DFT results

PBEsol gives Ta-site W at an edge dislocation with b ∥ ⟨100⟩ in Ta (tantalum) in Im-3m (dislocation with b = ⟨100⟩ lying along ⟨011⟩ in the (011) slip plane, defect–image distance 9.3 Å along the line) a distance between W and its closest neighboring atom at the core of 2.62 angstrom, a q_Löwdin(W) at the dislocation core of 0.06 e, a core-centre distance of the minimum-energy site of 1.2 angstrom and a percentage excess in Voronoi volume at its preferred site in the pristine core of -9.6 %.
r2SCAN predicts that substitutional W on the Si site at the Si core of a Lomer dislocation in SiC (silicon carbide) in F-43m (Burgers vector 1/2⟨110⟩, line along ⟨110⟩, glide plane (001), core structure: 5/7 ring, one defect per 12.3 Å of line) (remark: the crystal between the cell's cores is strongly sheared) has a d_NN(W) at the dislocation core, q = +2 of 1.93 angstrom, a Loewdin partial charge of the tungsten atom at the dislocation core, for overall defect charge +2 of 1.23 e, a distance r from the core center, most stable site, charge state +2 of 2.4 angstrom and an excess Voronoi volume of its most stable site in the clean dislocation core, for charge state +2 of 12.6 %.
r2SCAN gives an excess W atom in non-crystalline Zr2Al2O7 (in the +2 charge state, mean over the most stable site of each cell) (remark: this method missed its lab check; a learned potential made the glass) a nearest-neighbor distance of W of 1.92 angstrom.